First-principles data

* C (Fd-3m), O on C's site, net spin 0 μB at charge +2 and 1 μB at charge +1: DD-r²SCAN (remark: the carrier changes its orbital on the way; such barriers missed their lab check, and real ones can be far lower) classical hole-capture energy barrier from the crossing of the configuration-coordinate curves, initial charge +1 0.00 eV
* wurtzite AlN, O in an interstitial position, net spin 1 μB at charge -1 and 0 μB at charge -2, in a metastable form at charge -1: DFT (r2SCAN) (remark: one charge is never the lowest (negative U); such barriers missed their lab check, and real ones can be far lower) classical thermal barrier for electron capture from the 1D configuration-coordinate model, starting charge state -1 0.35 eV, electron capture barrier from Marcus theory (initial charge state -1) 0.81 eV, Eb (Marcus), hole capture, q = -2 0.16 eV
* B1 MgO, Re substituting for Mg, net spin 2 μB at charge +1 and 1 μB at charge 0: DFT (r2SCAN) (remark: the carrier changes its orbital on the way; from an extrapolated curve; such barriers missed their lab check, and real ones can be far lower) classical hole-capture energy barrier from the crossing of the configuration-coordinate curves, initial charge 0 1.50 eV
* corundum (Al₂O₃), F substituting for O complexed with H in an interstitial position, net spin 0 μB at charge +2 and 1 μB at charge +1, in a metastable form at charge +2: DFT (r2SCAN) (remark: one charge is never the lowest (negative U); the pair isn't bound at some charges; one vibration describes it poorly; from an extrapolated curve; such barriers missed their lab check, and real ones can be far lower) classical thermal barrier for electron capture from the 1D configuration-coordinate model, starting charge state +2 0.36 eV, electron capture barrier from Marcus theory (initial charge state +2) 0.20 eV, Eb (Marcus), hole capture, q = +1 0.01 eV
* diamond cubic Si, substitutional Au atom complexed with C in an interstitial position, net spin 1 μB at charge 0 and 0 μB at charge -1: DFT (r2SCAN) (remark: the spin is unsure; the same atoms are lower as another defect; may be a broken-symmetry spin state; from an extrapolated curve; such barriers missed their lab check, and real ones can be far lower) classical thermal barrier for electron capture from the 1D configuration-coordinate model, starting charge state 0 0.34 eV
* tetragonal TiSrO₃ (#140), Rh substituting for Ti, net spin 2 μB at charge +1 and 1 μB at charge 0: DFT (r2SCAN) (remark: the carrier changes its orbital on the way; depends on the cell's size; may include a distortion of the host itself; from an extrapolated curve; such barriers missed their lab check, and real ones can be far lower) classical thermal barrier for electron capture from the 1D configuration-coordinate model, starting charge state +1 0.32 eV, classical hole-capture energy barrier from the crossing of the configuration-coordinate curves, initial charge 0 0.00 eV
* monoclinic HfO2 (P21/c), C on O's site next to a vacancy of O, on the O site with 4 Hf neighbours at a mean 2.20 Å and the O site with 3 Hf neighbours at a mean 2.08 Å, net spin 0 μB at charge +2 and 1 μB at charge +1, in a metastable form at charge +1: HISS (remark: it has rearranged away from the named sites; one charge is never the lowest (negative U); one vibration describes it poorly; the carrier moves to other atoms on the way, and a lower barrier may exist; such barriers missed their lab check, and real ones can be far lower) classical thermal barrier for electron capture from the 1D configuration-coordinate model, starting charge state +2 0.03 eV, electron capture barrier from Marcus theory (initial charge state +2) 0.00 eV
* ordered Hf₀.₅Zr₀.₅O₂ (#7), C substituting for O complexed with H in an interstitial position, on the O site with 2 Hf + 1 Zr neighbours at a mean 2.11 Å, net spin 1 μB at charge 0 and 0 μB at charge -1, in a metastable form at charge -1: HISS (remark: one charge is never the lowest (negative U); the host also self-traps holes; from an extrapolated curve; such barriers missed their lab check, and real ones can be far lower) classical hole-capture energy barrier from the crossing of the configuration-coordinate curves, initial charge -1 1.46 eV